Simulation summary

At the DD-PBE0 on HSE06 geometries level, a Sc$_{i}$ center in elemental silicon (charge +2, spin 1/2, about C3v symmetry, nucleus: Si with 4 Si at 2.35 to 2.36 Å, 4.55 Å from the atom with the most spin, mean of 3 alike) shows a Voronoi atomic spin population ρ of 0.005 electrons.